{"compound": "ScAl", "space_group": "Pm-3m", "system": "interstitial Cl", "method": "LAK + defect scattering theory", "remark": "not checked against measurements", "Δρ0/c in the dilute limit [μΩ cm per at.%]": 19.9}
{"compound": "CH3N adsorbed on Si-terminated NiSi2(111)", "method": "r2SCAN+rVV10//rev-vdW-DF2", "remark": "the same calculation in rev-vdW-DF2 missed its lab check", "formation energy referenced to gas-phase CH4, NH3 and H2 [eV]": 1.61}